{"formula": "Cs2LiNF6", "sg": "Fm-3m", "case": "at 6 GPa", "xc": "EV93", "effective mass of electrons [m₀]": 1.94}
{"formula": "SrNiTeO₆", "sg": "P312, trigonal", "xc": "revTPSS", "effective mass of electrons [m₀]": 2.11}
{"formula": "MgCu₂TiSe₄", "sg": "I-4, tetragonal", "xc": "HSE06", "remark": "doubtful", "effective mass of electrons [m₀]": 0.97}
{"formula": "Li₂ThBi₂", "sg": "P-3m1, trigonal", "xc": "r2SCAN", "effective mass of electrons [m₀]": 0.46}
{"formula": "PSeF3", "sg": "Pmn21", "case": "at 8 GPa", "xc": "rev-vdW-DF2", "effective mass of electrons [m₀]": 0.60}
{"formula": "C₄H₅PO₄S", "sg": "P-1, triclinic", "xc": "rVV10", "remark": "doubtful", "effective mass of electrons [m₀]": 4.92}
{"formula": "ZnNbVO₆", "sg": "Cm, monoclinic", "case": "+1% uniaxial strain along [100]", "xc": "PBEsol", "effective mass of electrons [m₀]": 2.30}
{"formula": "YTaO₄", "sg": "P-4m2, tetragonal", "case": "at 5 GPa", "xc": "PBEsol", "remark": "doubtful", "effective mass of electrons [m₀]": 0.64}